Calculated properties

Task: estimate the r2SCAN meta-GGA result for In2TeSe (space group Fmmm) (-1.5% biaxial strain in the (010) plane).
Answer: mean atomic volume 30.5 A^3/atom